First-principles data

compound, space group, case, theory, remark, result
"initially bare monoclinic HfO2(-111), after adding 5.3 HF per nm²", -, "one impact of a neutral 25 eV Ar atom, incident along the normal, on a line that passes 1.68 Å from H 0.8 Å below the top and 1.51 Å from O 1.7 Å below the top, slab at 0 K, depths below the host's highest atom, negative above it", r2SCAN molecular dynamics, "the total energy wasn't well conserved; one trajectory, not a mean", kinetic energy of the substrate at t = 40.2 fs 10.64 eV; kinetic energy of the substrate at t = 49.2 fs 9.09 eV; kinetic energy of the substrate at t = 58.2 fs 7.57 eV; kinetic energy of the substrate at t = 67.2 fs 6.55 eV; kinetic energy of the substrate at t = 85.2 fs 5.75 eV; kinetic energy of the substrate at t = 94.2 fs 5.00 eV
amorphous Ga-Zn oxide (Ga:Zn = 5:1), -, "O atom (neighbours Ga at 1.82 Å (which has 3 O), Ga at 1.82 Å (4 O), Zn at 2.17 Å (4 O); 2.9 Å from the defect) at an O vacancy with one H 2.3 Å away (charge 0; as H on metal; the missing O was bonded to 3 Ga; the metals nearest to the vacant site are Ga at 1.8 Å, Ga at 2.0 Å, Ga at 2.2 Å, Ga at 3.1 Å and Zn at 3.4 Å)", LAK on r2SCAN geometries, not checked against measurements; a learned potential made the glass; this form is never the stable one in HSE06, A_iso(¹⁷O) -38.9 MHz; principal ¹⁷O HFCC (smallest in magnitude) -27.3 MHz; intermediate-magnitude principal component of the oxygen-17 hyperfine interaction -27.5 MHz; largest-magnitude principal value of the ¹⁷O hyperfine tensor -62.1 MHz
InP, F-43m, "ordered alloy with Ge on 1 of 8 In sites, neutral In7GeP8 cell of symmetry F-43m, in tension along [111], other stresses relaxed", HSE06 on r2SCAN geometries, not checked against measurements; earlier instabilities weren't tested, ideal tensile strength estimated at the r2SCAN peak strain 11.8 GPa
amorphous In-Zn-O with In:Zn = 1:2, -, "In atom (with a share of the trapped electrons; neighbours O at 2.18, 2.21, 2.22 and 2.35 Å; nearest metal Zn at 2.65 Å; 1.7 Å from the defect) at an O vacancy (charge 0; the missing O was bonded to 2 In and 2 Zn; nearest metals In at 1.7 Å, Zn at 2.1 Å, Zn at 2.4 Å, In at 2.6 Å and Zn at 3.2 Å)", r²SCAN, "such values missed their lab check, which had only other elements; a learned potential made the glass; it may ionize in a larger cell", QCC C_Q for In-115 -115 MHz; asymmetry parameter of the nuclear quadrupole interaction 0.70
β-Si3N4, -, "complex of a substitutional germanium impurity at the silicon site and an interstitial hydrogen atom, net spin 1 μB at charge 0 and 0 μB at charge -1", HSE06 + one-dimensional multiphonon theory, "it has rearranged away from the named sites; one charge is never the lowest (negative U); other routes probably dominate; such values missed their lab check badly, and real capture can be far faster", "hole capture cross-section σp at room temperature via direct multiphonon emission, defect charge q = -1 before capture 6.8e-18 cm²; hole capture cross-section σp at 150 K via direct multiphonon emission, defect charge q = -1 before capture 4.8e-18 cm²; hole capture cross-section σp at 450 K via direct multiphonon emission, defect charge q = -1 before capture 1.4e-17 cm²; direct multiphonon hole capture coefficient at room temperature for the defect in charge state -1 7.8e-11 cm³/s; thermal activation energy of σp near 300 K, hole capture by the defect in charge state -1 0.03 eV"
amorphous Ga-Zn oxide (Ga:Zn = 1:1), -, "Zn atom (bonded to 5 O at 1.92 to 2.47 Å), defect-free, quenched sample 7", LAK on r2SCAN geometries, such values missed their lab check; a learned potential made the glass, ⁶⁷Zn quadrupole coupling C_Q (eQV_zz/h) -28.8 MHz
clean In0.5Ga0.5As(110) surface, -, "etch step (*As)(*Br)GaBr2 → the surface without it + GaBr3(g) (GaBr3 leaving; once the site has reacted with 3 Br2), 1.46 nm² cell", RPBE//r2SCAN+rVV10, not checked against measurements; no saddle was found; the alloy is an ordered stand-in, "Ea -0.24 eV; overall barrier height (greatest energy of any state above any preceding one, desorption steps included) 0.00 eV"
ScAl3, Pm-3m, "free-standing [111] nanowire (d = 2.15 nm), 151 atoms per repeat, as Al113Sc38", r²SCAN, not checked against measurements, "per-atom excess energy E_exc vs. bulk (0 K, extra atoms vs. Sc metal) 0.323 eV/atom; nominal-area surface energy γ (0 K, excess atoms at the chemical potential of bulk Sc metal) 1.63 J/m2"
Al(CH3CH(CH2)CH3)3Cl* + RuCl(CO)3* → Al(CH3CH(CH2)CH3)2Cl* + Ru(CH3CH(CH2)CH3)Cl(CO)3* on the Al/Ru-terminated RuAl(110) surface, -, -, harmonic transition-state theory on r2SCAN+rVV10//rev-vdW-DF2, the same calculation in rev-vdW-DF2 missed its lab check on barriers; a much lower path may exist; the slab's lower magnetic state isn't used, log10 of the forward reaction rate per site in s⁻¹ at unit coverages and 200 °C -10.3; log10 of the forward reaction rate per site in s⁻¹ at unit coverages and 300 °C -6.0; log10 of the forward reaction rate per site in s⁻¹ at unit coverages and 400 °C -3.0
the reaction Co(Me-amd)2* → Co(CH3NC(CH3)NCH2)(Me-amd)* + H* on Co/Si-terminated CoSi(100) precovered with 6.4 Cl per nm², -, "1.56 nm² cell, Me-amd: N,N'-dimethylacetamidinate", rev-vdW-DF2, "this method missed its lab check on clean surfaces' barriers; the barrier may be far too high, as the path may not begin at the reactant's lowest pose; the surface itself rearranges; the layer rearranges into a higher form than its reference, and a lower one may exist; the barrier may be too low, as DFT didn't follow the whole path; the clean surface was searched harder than the layer", "transition-state destabilisation relative to the clean surface, both energies referenced to the gas (positive = less stable) 2.23 eV"
"amorphous mixed oxide of indium, gallium and zinc in the atomic proportions 3:2:1", -, "In atom (bonded to 5 O at 2.11 to 2.27 Å), defect-free, quenched sample 7", LAK on r2SCAN geometries, "such values missed their lab check, which had only other elements; a learned potential made the glass", QCC C_Q for In-115 173 MHz
NiAl, Pm-3m, Os on Ni's site, PBEsol on r2SCAN geometries, not checked against measurements, heat of solution of osmium (references: bulk Os and bulk Ni) 0.71 eV
InGaZnO4 (R3m) with Sb on 11.1% of the Zn sites (1.4×10²¹ cm⁻³), -, "crystal with Ga and Zn in separate layers, periodic array of neutral dopants, at the undoped r2SCAN lattice, site symmetry m, no spin-orbit coupling", r²SCAN, "not checked against measurements; another form is close in energy, and other methods may prefer it; one dopant per cell can't show mixed charge states", n/ND 1
the aqueous reaction SiF3(PH2) + H2O → SiF3(OH) + PH3, -, "undissociated molecules at 1 mol/L in pure water, no explicit solvent", r2SCAN-D4/SMD//B3LYP-D4, checked against only a few measurements, Gibbs free energy of reaction at 25 °C -90.5 kJ/mol
the aqueous half-reaction [CrF3(H2O)3] + e⁻ ⇌ [CrF3(H2O)2]⁻ + H2O, -, -, r2SCAN-D4/SMD//B3LYP-D4 with 12 explicit outer waters, the method's mean absolute error on like measurements is 0.30 V, E⁰ vs. standard hydrogen electrode -1.13 V
AlN, -, "complex of a substitutional gallium impurity at the aluminum site and a substitutional hafnium impurity at the aluminum site, charge -1", r²SCAN, -, "average net Bader charge of 2 aluminum atoms at a distance of 3.4 Å from the defect centre 2.41 e; Q_N (Bader, single atom at r = 3.4 Å from the defect centre) -2.26 e; Q_Al (Bader, single atom at r = 3.7 Å from the defect centre) 2.44 e; Q_Al (Bader, single atom at r = 3.9 Å from the defect centre) 2.41 e; average net Bader charge of 2 nitrogen atoms at a distance of 4.2 Å from the defect centre -2.40 e; Q_N (Bader, single atom at r = 5.7 Å from the defect centre) -2.40 e"
ZnO, -, "complex of a substitutional nitrogen impurity at the oxygen site and a zinc vacancy defect, charge +1, C1 symmetry, local vibrational mode: the 3rd highest of 3, in a phonon gap", r²SCAN, "its lab check passed, but had no case like this; the defect's name may not fit its relaxed structure", harmonic wavenumber 313 cm-1; harmonic LVM frequency (defect nitrogen as ¹⁵N instead of ¹⁴N) 305 cm-1; ω_harm (¹⁶O → ¹⁸O at a nearby O) 311 cm-1
"SnCl2 + BBr3 → SnBrCl + BBr2Cl TS (ligand exchange, gas phase)", -, "singlet path, step 1 of 2", ωB97X-D3(BJ), -, d(B–Cl) for the bond formed by the reaction 2.66 Å; Mayer bond order (MBO) of the B–Cl bond created during the reaction 0.26
adjacent in-plane (C_Se)2 pair in free-standing monolayer 2H-WSe2, -, -, HSE, not checked against measurements, "Eb (neutral defects, > 0 is attractive) 0.04 eV"
interstitial O near the interface of SiO2 on Si(111), -, "2.8 Å into the Si from interface 1, bonded to 2 Si at charge 0, Fermi level at the VBM of Si, against O2 molecules", HISS, one site in one model; not checked against measurements, defect formation energy in charge state 0 -3.11 eV
SiH(NMe2)3 adsorbed on bare bixbyite In2O3(111), -, "coverage 0.56 per nm², intact", r2SCAN+rVV10, "not checked against measurements; at best metastable, as a reacted form is lower in r2SCAN+rVV10", "energy of adsorption, negative when adsorption is favorable -1.76 eV"
gaseous WCl5(NEt2), -, name: pentachloro(diethylamido)tungsten, ωB97M-V//ωB97X-D3(BJ), not checked against measurements; the ion is at best metastable, adiabatic ionization potential 8.61 eV
gas-phase dissociative electron attachment e⁻ + As(NEt2)2(OH) → As(NEt2)2 + OH⁻, -, -, PBE0-D3(BJ)//ωB97X-D3(BJ), not checked against measurements, thermodynamic threshold energy at 0 K 1.90 eV
Cl adatom on free-standing monolayer GeSe (puckered), -, -, dielectric-dependent range-separated hybrid r2SCAN, one charge is never the lowest in HSE06 (negative U); such values missed their lab check, E(+1/0) - E_VBM 0.95 eV; E_CBM - E(+1/0) 1.70 eV; defect level ε(+1/0) with respect to the vacuum level -4.56 eV; E(0/−1) - E_VBM 0.99 eV; E_CBM - E(0/−1) 1.66 eV; defect level ε(0/-1) with respect to the vacuum level -4.52 eV
adsorbed HCN on the Al/Cu-terminated (001) facet of the η2 phase of CuAl (lattice parameters a > c > b), -, -, r2SCAN+rVV10//rev-vdW-DF2, the same calculation in rev-vdW-DF2 missed its lab check on binding energies, adsorption free energy in the harmonic approximation at 200 °C and 10 Pa -0.15 eV; adsorption free energy in the harmonic approximation at 300 °C and 10 Pa 0.10 eV; adsorption free energy in the harmonic approximation at 400 °C and 10 Pa 0.34 eV
"orthorhombic antipolar HfO2 (space group No. 61, Pbca) containing yttrium on 6.25% of its cation sites and charge-balancing oxygen vacancies on 1.56% of its O sites", -, "clamped to the polar phase's (111) plane at +3% biaxial strain, in its own lowest orientation, one quasi-random Hf30Y2O63 cell", r2SCAN+rVV10, not checked against measurements, "energy difference from the polar Pca2_1 film, E − E_film(Pca2_1) -4.8 meV per formula unit"
Cu-doped Σ9 (114)[1-10] symmetric tilt grain boundary in fcc Rh, -, "substituting for Rh, 3.26 solute atoms per nm²", PBEsol + Landauer transport, the same calculation in r2SCAN missed its lab check on pure metals' clean boundaries; may not be converged, impurity-induced excess boundary resistance (resistance × area) 0.047 fΩ m²; areal resistance 0.465 fΩ m²; mean electron reflection probability 52.3 %; areal Landauer conductance 1.124 ×10¹⁵ S/m²
an adlayer of atomic Cu on Al/Cu-terminated θ-CuAl2(101), -, 1.41 nm² cell, rev-vdW-DF2, lies above a mixture of thinner and denser layers in rev-vdW-DF2, work function at an adsorbate density of 2.1 nm⁻² 4.61 eV; average Bader charge per adsorbate at a coverage of 2.1 nm⁻² -0.99 e
TiAl3, I4/mmm, "freestanding 2.88-nm-thick (101)-oriented thin film, D022 structure, 33 atomic layers, both faces Al-terminated and cut 0.87 Å above the next Al layer", RPBE on rescaled r2SCAN geometries, this method missed its lab check on elements' work functions, work function 3.95 eV
P adatom on Ir(100), -, -, RPBE, not checked against measurements, "Ead, free-atom reference (negative for exothermic adsorption) -5.922 eV"
a shorted capacitor of polar (Pca21) Hf0.5Zr0.5O2 (001) between ZrN(001) electrodes, -, "8 cation planes thick, ordered alloy, rock-salt ZrN strained to fit the film, abrupt single-domain model, polarization counted from cubic fluorite", r2SCAN+rVV10, not checked against measurements, Pz(mid-film structure) − Pz(cubic fluorite) at zero field 53.9 μC/cm2; electric displacement field at the center of the film 53.9 μC/cm2; out-of-plane strain at the film center relative to bulk with the same in-plane lattice parameters 0.1 %; bulk-averaged out-of-plane polar cation–anion offset Δz_bulk 0.29 Å
Al, Fm-3m, "random substitution of aluminum by ruthenium, 2.9 per 100 lattice sites", GGA-PBEsol, -, ρ_calc 3.04 g cm⁻³; volume change relative to the perfect crystal with the same number of lattice sites (uncertainty at least 0.5 percentage points) -1.7 %